crystal	symmetry	method	vt (polycrystal) [km s⁻¹]	Debye temperature from elastic constants [K]
HfNb4Mo	Amm2	SevenNet-0 (machine-learned potential)	1.047	135.1